Crystal; Symmetry; Case; Method; Remark; Result
HfCo2Ni2In3; P-4m2; -; MACE-MPA-0 (machine-learned potential); -; "single-crystal elastic constant C44 73.74 GPa; polycrystalline Poisson's ratio ν (Hill average) 0.330; aggregate compressional wave velocity VP 4.433 km s⁻¹; polycrystalline shear wave velocity 2.233 km s⁻¹; elastic Debye temperature θD 299.5 K"
NbAuIn; P63/mmc; -; PET-MAD-S 1.6 (machine-learned potential); -; "single-crystal elastic constant C44 49.90 GPa; polycrystalline Poisson's ratio ν (Hill average) 0.346; aggregate compressional wave velocity VP 4.350 km s⁻¹; polycrystalline shear wave velocity 2.111 km s⁻¹; elastic Debye temperature θD 265.8 K"
MgZrPdIn; F-43m; -; r²SCAN; -; "single-crystal elastic constant C44 51.29 GPa; polycrystalline Poisson's ratio ν (Hill average) 0.381"
YbCd2P2; P-3m1; -; MACE-MPA-0 (machine-learned potential); -; "single-crystal elastic constant C44 35.48 GPa; polycrystalline Poisson's ratio ν (Hill average) 0.266; aggregate compressional wave velocity VP 4.003 km s⁻¹; polycrystalline shear wave velocity 2.261 km s⁻¹; elastic Debye temperature θD 265.0 K"
KTlBiH; P3m1; -; PET-OMat-S (machine-learned potential); -; "single-crystal elastic constant C44 8.94 GPa; polycrystalline Poisson's ratio ν (Hill average) 0.205; aggregate compressional wave velocity VP 2.047 km s⁻¹; polycrystalline shear wave velocity 1.246 km s⁻¹; elastic Debye temperature θD 128.9 K"
Ta4Mo; R-3m; -; EAM (force field); -; "single-crystal elastic constant C44 69.93 GPa; polycrystalline Poisson's ratio ν (Hill average) 0.330; aggregate compressional wave velocity VP 4.436 km s⁻¹; polycrystalline shear wave velocity 2.232 km s⁻¹; elastic Debye temperature θD 287.2 K"
Fe6N; P-31m; -; SevenNet-l3i5 (machine-learned potential); -; "single-crystal elastic constant C44 59.75 GPa; polycrystalline Poisson's ratio ν (Hill average) 0.348; aggregate compressional wave velocity VP 5.843 km s⁻¹; polycrystalline shear wave velocity 2.822 km s⁻¹; elastic Debye temperature θD 427.2 K"
W3Co2Al3; P-62m; -; PET-OMat-S (machine-learned potential); -; "single-crystal elastic constant C44 89.45 GPa; polycrystalline Poisson's ratio ν (Hill average) 0.335; aggregate compressional wave velocity VP 5.187 km s⁻¹; polycrystalline shear wave velocity 2.585 km s⁻¹; elastic Debye temperature θD 353.6 K"
Cd4SSe2Te; P-4m2; -; Stillinger-Weber (force field); -; "single-crystal elastic constant C44 33.56 GPa; polycrystalline Poisson's ratio ν (Hill average) 0.265; aggregate compressional wave velocity VP 3.986 km s⁻¹; polycrystalline shear wave velocity 2.253 km s⁻¹; elastic Debye temperature θD 244.5 K"
Ag3Ga; Pm-3m; -; r²SCAN; -; "single-crystal elastic constant C44 40.67 GPa; polycrystalline Poisson's ratio ν (Hill average) 0.393; aggregate compressional wave velocity VP 3.639 km s⁻¹; polycrystalline shear wave velocity 1.528 km s⁻¹; elastic Debye temperature θD 200.3 K"
ordered Mg0.25Zn0.75S; P-43m; -; HISS; -; "single-crystal elastic constant C44 44.77 GPa; polycrystalline Poisson's ratio ν (Hill average) 0.315; aggregate compressional wave velocity VP 5.773 km s⁻¹; polycrystalline shear wave velocity 2.999 km s⁻¹; elastic Debye temperature θD 366.4 K"
Sc8TiP6; R-3; pressurized to 1.5 GPa; PET-OMAD-S (machine-learned potential); -; "single-crystal elastic constant C44 58.50 GPa; polycrystalline Poisson's ratio ν (Hill average) 0.267; aggregate compressional wave velocity VP 6.250 km s⁻¹; polycrystalline shear wave velocity 3.525 km s⁻¹; elastic Debye temperature θD 436.8 K"
WPt4Ag3; I4/mmm; -; EAM (force field); -; "single-crystal elastic constant C44 57.12 GPa; polycrystalline Poisson's ratio ν (Hill average) 0.385; aggregate compressional wave velocity VP 3.645 km s⁻¹; polycrystalline shear wave velocity 1.577 km s⁻¹; elastic Debye temperature θD 211.6 K"
Rb2KCu3Sb2; R-3m; -; MACE-MPA-0 (machine-learned potential); -; "single-crystal elastic constant C44 7.09 GPa; polycrystalline Poisson's ratio ν (Hill average) 0.368; aggregate compressional wave velocity VP 2.588 km s⁻¹; polycrystalline shear wave velocity 1.183 km s⁻¹; elastic Debye temperature θD 126.1 K"
ZrV2SiC4; P3m1; -; MACE-MPA-0 (machine-learned potential); -; "single-crystal elastic constant C44 50.81 GPa; polycrystalline Poisson's ratio ν (Hill average) 0.320; aggregate compressional wave velocity VP 6.983 km s⁻¹; polycrystalline shear wave velocity 3.592 km s⁻¹; elastic Debye temperature θD 520.2 K"
KYNiCl6; P312; -; GGA-PBEsol; -; "single-crystal elastic constant C44 7.49 GPa; largest atomic spin magnetic moment 1.440 μB; polycrystalline Poisson's ratio ν (Hill average) 0.316; aggregate compressional wave velocity VP 3.319 km s⁻¹; polycrystalline shear wave velocity 1.721 km s⁻¹; elastic Debye temperature θD 189.4 K"
ordered SnS0.2Te0.8; R-3m; -; MACE-MPA-0 (machine-learned potential); -; "single-crystal elastic constant C44 32.18 GPa; polycrystalline Poisson's ratio ν (Hill average) 0.285; aggregate compressional wave velocity VP 3.333 km s⁻¹; polycrystalline shear wave velocity 1.827 km s⁻¹; elastic Debye temperature θD 193.0 K"
VPdGa; P63/mmc; -; PET-OMat-S (machine-learned potential); not the ground state; "single-crystal elastic constant C44 36.35 GPa; polycrystalline Poisson's ratio ν (Hill average) 0.330; aggregate compressional wave velocity VP 4.924 km s⁻¹; polycrystalline shear wave velocity 2.483 km s⁻¹; elastic Debye temperature θD 338.5 K"
Zr4Ru2NiGa; R-3m; -; SevenNet-0 (machine-learned potential); -; "single-crystal elastic constant C44 24.74 GPa; polycrystalline Poisson's ratio ν (Hill average) 0.419; aggregate compressional wave velocity VP 4.555 km s⁻¹; polycrystalline shear wave velocity 1.697 km s⁻¹; elastic Debye temperature θD 219.4 K"
CoRhAl; P3m1; -; PET-OMat-S (machine-learned potential); -; "single-crystal elastic constant C44 80.75 GPa; polycrystalline Poisson's ratio ν (Hill average) 0.280; aggregate compressional wave velocity VP 5.925 km s⁻¹; polycrystalline shear wave velocity 3.276 km s⁻¹; elastic Debye temperature θD 457.5 K"
Ba3MgTa2S9; P-3m1; -; MACE-MPA-0 (machine-learned potential); -; "single-crystal elastic constant C44 27.06 GPa; polycrystalline Poisson's ratio ν (Hill average) 0.276; aggregate compressional wave velocity VP 4.378 km s⁻¹; polycrystalline shear wave velocity 2.434 km s⁻¹; elastic Debye temperature θD 279.9 K"
ZrTi2Mo; P4/mmm; -; PET-MAD-S 1.6 (machine-learned potential); -; "single-crystal elastic constant C44 20.92 GPa; polycrystalline Poisson's ratio ν (Hill average) 0.392; aggregate compressional wave velocity VP 4.753 km s⁻¹; polycrystalline shear wave velocity 2.006 km s⁻¹; elastic Debye temperature θD 256.4 K"
PbLa2Se3; P-3m1; -; SevenNet-0 (machine-learned potential); -; "single-crystal elastic constant C44 16.33 GPa; polycrystalline Poisson's ratio ν (Hill average) 0.399; aggregate compressional wave velocity VP 3.099 km s⁻¹; polycrystalline shear wave velocity 1.272 km s⁻¹; elastic Debye temperature θD 138.1 K"
TiSe; P-6m2; -; PET-OMat-S (machine-learned potential); -; "single-crystal elastic constant C44 109.6 GPa; polycrystalline Poisson's ratio ν (Hill average) 0.207; aggregate compressional wave velocity VP 5.911 km s⁻¹; polycrystalline shear wave velocity 3.591 km s⁻¹; elastic Debye temperature θD 457.0 K"